With DFT-PBE, we obtain for ordered NiGe0.5Si0.5 (P2_1/m) (at 6 GPa) a d_max from Ni to its first coordination shell of 2.813 Å and a volume change of -3.656 %.

With DFT-HSE06, we obtain for HfTiSi2O8 (I-4m2) a calculated smallest direct gap of 4.380 eV.

With DFT-r2SCAN, we obtain for Ga3As2N5 (I-4m2) a calculated band gap of 0.00 eV.

With HSE06@PBE, we obtain for a sheet of GeSe (+1% biaxial strain in its plane) an ionization potential of 4.57 eV.